r²SCAN+SOC predicts that Ge3La2Rh4Zn (space group C222) has a density of states within about 0.4 eV of the Fermi level of 0.578 states/eV per atom.
GGA-PBEsol gives Zr substituting for Sc (site 2 of 4) in Ag2CoSc6 (space group Amm2) (sublattice concentration 1/18) a density of states within about 0.4 eV of the Fermi level of 1.344 states/eV per atom.
GGA-PBEsol gives Co substituting for Pt in In2Pt (space group Fm-3m) (sublattice concentration 1/8) a density of states within about 0.4 eV of the Fermi level of 0.444 states/eV per atom.
GGA-PBEsol gives a neutral Y antisite on the Pd site (site 2 of 5) in Pd12VY3 (space group P4/mmm) (32 atoms per supercell) a density of states within about 0.4 eV of the Fermi level of 0.511 states/eV per atom, a spin polarisation near the Fermi level of 22.22 %, a net spin moment of the cell of 3.063 μB and a largest spin moment on one atom of 1.479 μB.
r²SCAN+rVV10 predicts that S9SeTa2W3 (space group R3m) has a density of states within about 0.4 eV of the Fermi level of 0.267 states/eV per atom.
HISS predicts that V6Cr5Al (space group C2/m) has a density of states within about 0.4 eV of the Fermi level of 0.520 states/eV per atom.
r²SCAN predicts that Fe2P4RhRu (space group Pm) has a density of states within about 0.4 eV of the Fermi level of 0.312 states/eV per atom, a spin polarisation near the Fermi level of 3.18 % and a largest spin moment on one atom of 0.790 μB.
HSE predicts that a neutral Au vacancy (site 4 of 4) in Au4In3Sb3 (space group P3m1) (30-atom cell) has a density of states within about 0.4 eV of the Fermi level of 0.319 states/eV per atom.